Relaxed structures from a DFT study of Ge on Si's site at the Frank partial of vacancy type in Si (Fd-3m)

They can include metastable forms and reference structures, such as a clean host or a free molecule. Learned potentials proposed many of the starting structures, and made any amorphous part.

The defect in the dipole's cell (GeSi615, charge +2), relaxed in r2SCAN:
616
Lattice="21.269 -20.057 -2.2998 19.0102 20.057 1.6686 0 0 15.3992" pbc="T T T"
Si 31.861 -7.049 -0.554
Si 34.039 -6.049 -0.586
Si 34.051 -3.656 -0.608
Si 29.586 -3.143 -0.604
Si 36.285 -2.79 -0.619
Si 23 -13.384 -0.361
Si 23.029 -11.033 -0.365
Si 29.714 -10.59 -0.447
Si 25.256 -10.158 -0.394
Si 25.287 -7.799 -0.393
Si 20.735 -7.302 -0.356
Si 27.476 -6.792 -0.433
Si 20.723 -4.995 -0.35
Si 27.505 -4.415 -0.416
Si 22.924 -4.217 -0.359
Si 18.586 -1.138 -0.362
Si 18.444 -17.278 -0.338
Si 20.717 -16.524 -0.346
Si 20.745 -14.174 -0.34
Si 16.188 -13.326 -0.303
Si 16.199 -10.964 -0.294
Si 18.482 -10.345 -0.328
Si 18.494 -8.026 -0.335
Si 14.017 -6.887 -0.294
Si 14.029 -4.552 -0.331
Si 16.336 -4.176 -0.344
Si 22.744 -1.938 -0.287
Si 11.76 -9.72 -0.195
Si 11.724 -7.331 -0.163
Si 24.851 -1.111 -0.213
Si 7.356 -6.056 -0.084
Si 24.829 1.155 -0.118
Si 7.388 -3.637 -0.043
Si 9.657 -2.889 -0.047
Si 2.824 -0.381 0.041
Si 27.108 1.388 0.047
Si 7.311 0.443 0.126
Si 9.548 -0.349 0.241
Si 30.726 0.359 1.082
Si 32.966 -0.431 1.197
Si 30.734 -3.889 1.325
Si 32.914 -2.867 1.311
Si 13.168 -1.37 1.276
Si 39.709 -0.38 1.306
Si 37.461 0.395 1.284
Si 30.721 -6.319 1.373
Si 15.446 -1.14 1.438
Si 30.621 2.905 1.368
Si 32.891 3.652 1.366
Si 32.923 6.071 1.407
Si 26.371 -13.253 1.536
Si 26.398 -10.876 1.526
Si 28.576 -9.875 1.484
Si 28.614 -7.484 1.481
Si 24.121 -7.138 1.54
Si 26.306 -3.859 1.532
Si 15.423 1.127 1.534
Si 28.553 7.352 1.488
Si 28.518 9.74 1.519
Si 21.866 -17.287 1.576
Si 24.123 -16.487 1.568
Si 17.321 -14.127 1.614
Si 24.144 -14.125 1.561
Si 19.598 -13.425 1.589
Si 19.624 -11.087 1.591
Si 21.878 -10.318 1.565
Si 15.109 -10.102 1.638
Si 21.895 -7.986 1.564
Si 15.103 -7.756 1.626
Si 17.394 -7.248 1.593
Si 17.412 -4.949 1.582
Si 24.117 -4.812 1.557
Si 19.631 -4.231 1.577
Si 12.961 -3.66 1.592
Si 19.597 -1.925 1.571
Si 21.741 -1.149 1.634
Si 17.531 1.952 1.608
Si 26.262 6.904 1.616
Si 24.08 10.979 1.616
Si 24.092 13.341 1.625
Si 12.833 -10.652 1.712
Si 26.061 -1.571 1.713
Si 21.691 1.152 1.683
Si 17.355 4.231 1.68
Si 23.942 4.191 1.665
Si 12.772 4.423 1.739
Si 26.248 4.569 1.654
Si 19.555 5.009 1.672
Si 19.545 7.316 1.677
Si 14.991 7.81 1.715
Si 21.784 8.042 1.657
Si 15.023 10.17 1.716
Si 21.798 10.36 1.65
Si 17.251 11.045 1.686
Si 17.28 13.397 1.683
Si 19.535 14.188 1.663
Si 19.564 16.538 1.669
Si 21.837 17.292 1.661
Si 8.41 -6.999 1.824
Si 10.656 -6.374 1.787
Si 10.656 -3.953 1.836
Si 23.834 1.92 1.786
Si 12.802 6.802 1.755
Si 10.565 10.602 1.768
Si 3.975 -3.552 1.91
Si 6.246 -2.803 1.898
Si 3.997 2.802 1.943
Si 10.69 3.15 1.931
Si 6.231 3.664 1.933
Si 6.241 6.059 1.909
Si 8.418 7.061 1.876
Si 6.199 -0.389 2.026
Si 27.677 0.134 2.026
Si 3.96 0.409 1.978
Si 10.562 0.684 2.22
Si 29.715 -0.671 2.953
Si 12.6 -0.119 3.145
Si 34.08 0.403 3.147
Si 34.049 -3.652 3.239
Si 29.588 -3.137 3.241
Si 36.283 -2.789 3.229
Si 36.32 -0.396 3.195
Si 31.862 -7.05 3.297
Si 34.038 -6.047 3.263
Si 34.033 2.817 3.274
Si 36.304 3.566 3.262
Si 29.621 3.968 3.335
Si 31.869 7.015 3.348
Si 29.715 -10.591 3.404
Si 27.477 -6.79 3.416
Si 27.506 -4.411 3.433
Si 16.441 -1.904 3.384
Si 29.622 6.39 3.385
Si 18.443 -17.278 3.512
Si 20.716 -16.524 3.503
Si 20.744 -14.174 3.509
Si 23 -13.384 3.488
Si 16.187 -13.326 3.547
Si 23.029 -11.032 3.485
Si 18.481 -10.345 3.521
Si 25.257 -10.158 3.456
Si 18.494 -8.027 3.514
Si 25.288 -7.798 3.457
Si 20.734 -7.302 3.494
Si 20.723 -4.995 3.499
Si 14.029 -4.553 3.519
Si 16.335 -4.176 3.506
Si 22.924 -4.217 3.491
Si 18.585 -1.138 3.487
Si 18.535 1.163 3.537
Si 14.217 1.584 3.454
Si 25.175 7.772 3.546
Si 25.169 10.117 3.534
Si 27.445 10.669 3.461
Si 16.199 -10.964 3.556
Si 14.016 -6.888 3.556
Si 22.745 -1.938 3.561
Si 24.853 -1.112 3.634
Si 20.678 1.939 3.598
Si 27.316 3.675 3.58
Si 13.973 3.872 3.64
Si 20.647 4.245 3.593
Si 16.161 4.824 3.615
Si 22.866 4.965 3.589
Si 16.158 7.152 3.632
Si 22.884 7.263 3.579
Si 18.384 8 3.607
Si 18.402 10.332 3.607
Si 13.882 10.887 3.647
Si 20.655 11.101 3.58
Si 13.91 13.264 3.637
Si 20.681 13.44 3.583
Si 16.136 14.137 3.612
Si 22.958 14.142 3.558
Si 16.158 16.5 3.605
Si 18.415 17.3 3.597
Si 11.76 -9.722 3.655
Si 11.724 -7.332 3.687
Si 24.829 1.154 3.731
Si 11.666 7.495 3.691
Si 11.703 9.886 3.688
Si 7.356 -6.055 3.765
Si 7.388 -3.637 3.806
Si 9.657 -2.889 3.803
Si 9.546 3.897 3.849
Si 9.559 6.329 3.8
Si 2.824 -0.381 3.892
Si 0.575 0.394 3.869
Si 27.107 1.385 3.895
Si 7.365 2.879 3.861
Si 7.312 0.443 3.975
Si 9.548 -0.349 4.09
Si 30.73 0.364 4.929
Si 32.967 -0.43 5.048
Si 13.168 -1.37 5.126
Si 37.456 0.395 5.131
Si 30.72 -6.317 5.221
Si 30.733 -3.885 5.172
Si 32.914 -2.866 5.161
Si 39.706 -0.38 5.154
Si 30.621 2.904 5.218
Si 32.891 3.652 5.216
Si 28.576 -9.874 5.334
Si 28.613 -7.484 5.33
Si 15.446 -1.141 5.288
Si 32.922 6.071 5.257
Si 28.554 7.347 5.335
Si 21.866 -17.286 5.425
Si 24.123 -16.487 5.418
Si 24.144 -14.125 5.41
Si 19.598 -13.426 5.439
Si 26.371 -13.253 5.386
Si 19.624 -11.087 5.441
Si 26.398 -10.876 5.375
Si 21.878 -10.318 5.414
Si 21.895 -7.986 5.414
Si 17.394 -7.248 5.442
Si 24.121 -7.138 5.389
Si 17.411 -4.949 5.432
Si 24.117 -4.812 5.406
Si 19.631 -4.231 5.427
Si 26.306 -3.859 5.381
Si 12.961 -3.661 5.441
Si 19.597 -1.925 5.42
Si 15.424 1.127 5.384
Si 28.519 9.737 5.367
Si 17.321 -14.127 5.464
Si 15.109 -10.102 5.488
Si 15.103 -7.756 5.476
Si 21.74 -1.149 5.482
Si 21.689 1.152 5.532
Si 17.532 1.951 5.459
Si 17.355 4.231 5.53
Si 23.942 4.191 5.514
Si 26.248 4.568 5.502
Si 19.555 5.009 5.522
Si 26.262 6.903 5.466
Si 19.545 7.316 5.527
Si 21.784 8.041 5.507
Si 21.798 10.36 5.5
Si 17.251 11.045 5.536
Si 24.08 10.979 5.466
Si 24.092 13.341 5.475
Si 17.28 13.397 5.534
Si 19.535 14.188 5.513
Si 19.564 16.538 5.519
Si 21.837 17.292 5.51
Si 12.833 -10.652 5.562
Si 10.656 -6.374 5.636
Si 26.06 -1.571 5.563
Si 23.832 1.92 5.634
Si 12.772 4.423 5.589
Si 12.802 6.802 5.605
Si 14.991 7.81 5.565
Si 15.024 10.17 5.566
Si 10.565 10.601 5.619
Si 8.41 -6.999 5.673
Si 10.656 -3.953 5.685
Si 6.246 -2.803 5.748
Si 8.418 7.061 5.726
Si 3.976 -3.552 5.76
Si 3.961 0.41 5.827
Si 3.997 2.802 5.793
Si 10.69 3.149 5.781
Si 6.231 3.664 5.783
Si 6.242 6.059 5.759
Si 6.2 -0.389 5.876
Si 27.676 0.133 5.874
Si 10.562 0.684 6.07
Si 29.715 -0.67 6.796
Si 36.32 -0.396 7.045
Si 12.6 -0.119 6.995
Si 34.08 0.403 6.998
Si 31.862 -7.05 7.145
Si 34.038 -6.047 7.113
Si 34.048 -3.652 7.089
Si 29.588 -3.136 7.09
Si 36.283 -2.789 7.079
Si 34.033 2.817 7.124
Si 36.304 3.566 7.112
Si 16.442 -1.904 7.233
Si 29.621 3.968 7.185
Si 29.622 6.39 7.235
Si 31.869 7.015 7.198
Si 23 -13.384 7.338
Si 23.029 -11.032 7.335
Si 29.714 -10.59 7.253
Si 25.257 -10.157 7.305
Si 25.288 -7.798 7.307
Si 20.734 -7.302 7.343
Si 27.477 -6.79 7.266
Si 20.723 -4.996 7.349
Si 27.506 -4.411 7.282
Si 22.923 -4.217 7.34
Si 18.586 -1.138 7.337
Si 14.217 1.584 7.304
Si 27.445 10.669 7.309
Si 18.444 -17.278 7.361
Si 20.717 -16.524 7.353
Si 20.745 -14.174 7.359
Si 16.187 -13.326 7.397
Si 16.199 -10.964 7.405
Si 18.482 -10.345 7.371
Si 18.494 -8.026 7.364
Si 14.016 -6.887 7.405
Si 14.029 -4.553 7.368
Si 16.336 -4.176 7.356
Si 22.742 -1.939 7.41
Si 18.536 1.163 7.388
Si 20.68 1.939 7.449
Si 27.316 3.676 7.429
Si 20.647 4.245 7.443
Si 22.866 4.964 7.438
Si 22.885 7.262 7.429
Si 25.175 7.771 7.396
Si 25.17 10.116 7.383
Si 20.656 11.101 7.43
Si 20.681 13.44 7.433
Si 22.958 14.142 7.408
Si 18.414 17.3 7.446
Si 11.76 -9.721 7.504
Si 11.724 -7.331 7.536
Si 24.849 -1.112 7.481
Si 13.973 3.872 7.49
Si 16.161 4.824 7.465
Si 16.158 7.151 7.482
Si 11.666 7.495 7.541
Si 18.384 7.999 7.457
Si 11.704 9.885 7.538
Si 18.402 10.331 7.457
Si 13.882 10.888 7.496
Si 13.909 13.265 7.486
Si 16.136 14.138 7.461
Si 16.157 16.501 7.454
Si 7.356 -6.056 7.615
Si 24.826 1.155 7.579
Si 7.388 -3.637 7.656
Si 9.657 -2.89 7.652
Si 2.824 -0.381 7.74
Si 0.575 0.394 7.717
Si 27.103 1.386 7.74
Si 7.366 2.878 7.711
Si 9.546 3.897 7.699
Si 9.559 6.328 7.65
Si 7.312 0.443 7.826
Si 9.548 -0.349 7.94
Si 30.73 0.364 8.772
Si 32.967 -0.431 8.899
Si 30.733 -3.887 9.02
Si 32.914 -2.867 9.011
Si 13.169 -1.371 8.976
Si 39.709 -0.38 9.002
Si 37.461 0.396 8.978
Si 30.72 -6.318 9.07
Si 15.447 -1.141 9.138
Si 30.621 2.904 9.068
Si 32.891 3.652 9.066
Si 32.922 6.071 9.107
Si 26.371 -13.253 9.236
Si 26.398 -10.876 9.225
Si 28.576 -9.875 9.183
Si 28.613 -7.484 9.179
Si 24.121 -7.139 9.239
Si 26.304 -3.859 9.23
Si 15.424 1.126 9.234
Si 28.553 7.352 9.182
Si 28.518 9.74 9.216
Si 21.866 -17.286 9.275
Si 24.123 -16.487 9.267
Si 17.322 -14.127 9.313
Si 24.144 -14.125 9.26
Si 19.599 -13.425 9.289
Si 19.624 -11.086 9.291
Si 21.878 -10.318 9.264
Si 15.11 -10.101 9.338
Si 21.895 -7.986 9.264
Si 15.103 -7.755 9.325
Si 17.394 -7.248 9.292
Si 17.412 -4.948 9.281
Si 24.116 -4.812 9.255
Si 19.632 -4.231 9.277
Si 12.961 -3.661 9.291
Si 19.597 -1.925 9.271
Si 21.741 -1.149 9.332
Si 17.532 1.951 9.309
Si 26.262 6.903 9.316
Si 21.798 10.36 9.35
Si 24.08 10.979 9.316
Si 24.092 13.341 9.324
Si 12.834 -10.65 9.411
Si 26.051 -1.573 9.411
Si 21.692 1.152 9.383
Si 17.355 4.231 9.38
Si 23.942 4.19 9.364
Si 12.772 4.423 9.439
Si 26.249 4.567 9.353
Si 19.555 5.009 9.371
Si 19.545 7.315 9.377
Si 14.991 7.81 9.414
Si 21.784 8.041 9.356
Si 15.024 10.17 9.416
Si 17.251 11.045 9.386
Si 17.28 13.397 9.383
Si 19.535 14.188 9.362
Si 19.564 16.538 9.368
Si 21.837 17.292 9.36
Si 8.41 -6.999 9.523
Si 10.656 -6.374 9.486
Si 10.656 -3.953 9.535
Si 23.836 1.919 9.487
Si 12.802 6.802 9.455
Si 10.565 10.601 9.468
Si 3.975 -3.552 9.61
Si 6.246 -2.803 9.598
Si 3.997 2.802 9.642
Si 10.69 3.149 9.631
Si 6.231 3.664 9.633
Si 6.241 6.059 9.608
Si 8.418 7.061 9.575
Si 6.199 -0.389 9.726
Si 27.663 0.132 9.717
Si 3.96 0.409 9.677
Si 10.563 0.684 9.92
Si 29.696 -0.686 10.614
Si 12.6 -0.119 10.845
Si 34.09 0.403 10.845
Si 34.051 -3.655 10.937
Si 29.584 -3.144 10.937
Si 36.284 -2.789 10.928
Si 36.327 -0.396 10.891
Si 31.861 -7.049 10.996
Si 34.039 -6.049 10.962
Si 34.034 2.818 10.974
Si 36.305 3.566 10.962
Si 29.619 3.981 11.029
Si 31.869 7.017 11.047
Si 29.714 -10.59 11.103
Si 27.476 -6.792 11.116
Si 27.503 -4.414 11.132
Si 16.442 -1.904 11.083
Si 29.62 6.399 11.082
Si 18.444 -17.278 11.211
Si 20.717 -16.524 11.203
Si 20.744 -14.174 11.209
Si 23 -13.384 11.188
Si 16.191 -13.322 11.247
Si 23.029 -11.033 11.184
Si 18.483 -10.344 11.221
Si 25.256 -10.158 11.155
Si 18.495 -8.025 11.214
Si 25.287 -7.799 11.156
Si 20.735 -7.301 11.193
Si 20.724 -4.995 11.199
Si 14.029 -4.552 11.218
Si 16.336 -4.176 11.206
Si 22.924 -4.217 11.19
Si 18.586 -1.138 11.187
Si 18.536 1.163 11.237
Si 14.217 1.584 11.154
Si 25.176 7.772 11.245
Si 25.17 10.117 11.233
Si 27.445 10.669 11.159
Si 16.201 -10.961 11.255
Si 14.017 -6.887 11.255
Si 22.742 -1.938 11.262
Si 24.85 -1.113 11.335
Si 20.679 1.939 11.298
Si 27.317 3.673 11.28
Si 13.973 3.872 11.34
Si 20.647 4.245 11.293
Si 16.161 4.824 11.314
Si 22.866 4.964 11.288
Si 16.158 7.151 11.332
Si 22.885 7.263 11.278
Si 18.384 8 11.306
Si 18.402 10.332 11.306
Si 13.882 10.888 11.345
Si 20.656 11.101 11.28
Si 13.91 13.264 11.335
Si 20.681 13.44 11.282
Si 16.136 14.138 11.311
Si 22.958 14.142 11.258
Si 16.158 16.501 11.303
Si 18.415 17.3 11.296
Si 11.76 -9.721 11.354
Si 11.724 -7.331 11.386
Si 24.834 1.154 11.432
Si 11.665 7.495 11.391
Si 11.703 9.886 11.388
Si 7.356 -6.056 11.465
Si 7.388 -3.637 11.506
Si 9.657 -2.89 11.502
Si 9.546 3.897 11.549
Si 9.559 6.329 11.5
Si 2.824 -0.381 11.591
Si 0.574 0.394 11.568
Si 27.114 1.381 11.596
Si 7.365 2.878 11.561
Si 7.311 0.443 11.675
Si 9.548 -0.349 11.79
Ge 30.74 0.378 12.616
Si 13.168 -1.37 12.826
Si 33.011 -0.446 12.752
Si 37.458 0.395 12.831
Si 30.72 -6.315 12.921
Si 30.732 -3.881 12.873
Si 32.92 -2.874 12.862
Si 39.708 -0.38 12.854
Si 30.623 2.955 12.921
Si 32.898 3.662 12.917
Si 28.577 -9.874 13.033
Si 28.614 -7.483 13.029
Si 15.447 -1.141 12.988
Si 32.927 6.079 12.957
Si 28.553 7.351 13.035
Si 21.866 -17.286 13.125
Si 24.123 -16.487 13.117
Si 24.144 -14.125 13.11
Si 19.599 -13.425 13.139
Si 26.371 -13.253 13.086
Si 19.624 -11.086 13.141
Si 26.398 -10.876 13.075
Si 21.878 -10.318 13.114
Si 21.895 -7.986 13.114
Si 17.394 -7.247 13.142
Si 24.121 -7.139 13.089
Si 17.412 -4.948 13.131
Si 24.117 -4.813 13.106
Si 19.632 -4.231 13.127
Si 26.305 -3.861 13.082
Si 12.962 -3.661 13.141
Si 19.597 -1.925 13.121
Si 15.424 1.126 13.083
Si 28.518 9.74 13.067
Si 17.322 -14.126 13.164
Si 15.11 -10.1 13.188
Si 15.103 -7.755 13.175
Si 21.741 -1.149 13.183
Si 21.692 1.153 13.232
Si 17.532 1.951 13.158
Si 17.355 4.231 13.23
Si 23.942 4.191 13.214
Si 26.249 4.569 13.201
Si 19.555 5.009 13.221
Si 26.262 6.904 13.165
Si 19.545 7.316 13.227
Si 21.784 8.041 13.206
Si 21.798 10.36 13.2
Si 17.251 11.045 13.236
Si 24.08 10.979 13.166
Si 24.092 13.341 13.174
Si 17.28 13.397 13.233
Si 19.535 14.188 13.212
Si 19.564 16.538 13.218
Si 21.837 17.292 13.21
Si 12.834 -10.65 13.262
Si 10.656 -6.374 13.336
Si 26.055 -1.575 13.264
Si 23.836 1.919 13.335
Si 12.772 4.423 13.288
Si 12.802 6.802 13.305
Si 14.991 7.81 13.264
Si 15.023 10.17 13.266
Si 10.565 10.602 13.318
Si 8.41 -6.999 13.373
Si 10.656 -3.953 13.385
Si 6.246 -2.803 13.448
Si 8.418 7.061 13.425
Si 3.975 -3.552 13.46
Si 3.96 0.409 13.527
Si 3.997 2.802 13.492
Si 10.69 3.149 13.48
Si 6.231 3.664 13.483
Si 6.241 6.059 13.458
Si 6.199 -0.389 13.575
Si 27.671 0.125 13.582
Si 10.562 0.684 13.77
Si 29.694 -0.685 14.523
Si 36.328 -0.397 14.749
Si 12.6 -0.119 14.695
Si 34.091 0.403 14.703
Si 34.035 2.818 14.824
Si 36.306 3.567 14.812
Si 16.442 -1.904 14.933
Si 29.619 3.982 14.893
Si 29.621 6.4 14.938
Si 31.87 7.018 14.899
Si 14.216 1.584 15.004
Si 27.445 10.669 15.01
Si 18.536 1.164 15.087
Si 20.68 1.939 15.148
Si 27.314 3.678 15.13
Si 20.647 4.245 15.143
Si 22.866 4.964 15.138
Si 22.885 7.263 15.128
Si 25.175 7.772 15.095
Si 25.17 10.117 15.083
Si 20.656 11.101 15.13
Si 20.681 13.44 15.132
Si 22.958 14.142 15.107
Si 18.415 17.301 15.146
Si 13.973 3.872 15.19
Si 16.161 4.824 15.164
Si 16.158 7.152 15.181
Si 11.665 7.495 15.241
Si 18.384 8 15.156
Si 11.703 9.886 15.237
Si 18.402 10.332 15.156
Si 13.882 10.888 15.196
Si 13.909 13.265 15.185
Si 16.136 14.138 15.161
Si 16.158 16.501 15.154
Si 9.559 6.329 15.35
Si 0.575 0.394 15.418
Si 7.365 2.879 15.411
Si 9.546 3.897 15.399
